First-principles data

1. monoclinic ZrO2 in P21/c, vacancy of O, charge -1, spin 1/2, on the O site with 4 Zr at a mean 2.21 Å, about C1 symmetry, nucleus: Zr with 6 O at 2.11 to 2.22 Å, 3.31 Å from the atom with the most spin: DD-PBE0 on HSE06 geometries (remark: hardly checked against measurements for such a metal; the orbital term is left out, and may be large; the isotropic part lacks core polarization) axial hyperfine parameter b of ⁹¹Zr (defined by A∥ = a + 2b) -8.05 MHz